Simulation summary

formula & case & functional & remark & total electron ionization cross section at 15 eV [Å²] & total electron ionization cross section at 20 eV [Å²] & total electron ionization cross section at 30 eV [Å²] & total electron ionization cross section at 50 eV [Å²] & total electron ionization cross section at 70 eV [Å²] & total electron ionization cross section at 100 eV [Å²] \\
\hline
gaseous HNC & name: hydrogen isocyanide & binary-encounter-Bethe (BEB) theory on G0W0 levels//ωB97X-D3(BJ) & not checked against measurements & 0.273 & 1.09 & 2.27 & 3.38 & 3.69 & 3.68 \\
gaseous NbOF3 & name: trifluorooxoniobium & binary-encounter-Bethe (BEB) theory on G0W0 levels//ωB97X-D3(BJ) & not checked against measurements & 0.186 & 1.53 & 4.17 & 6.95 & 8.18 & 8.74 \\